Computed values

Formula, Symmetry, Case, Functional, Formation energy [eV]
Ti3HfCN, "Amm2, orthorhombic", "neutral V_Ti (next to 1 C and 2 N), 24-atom host supercell, chemical potentials taken from the elemental phases", GGA-PBEsol, 4.21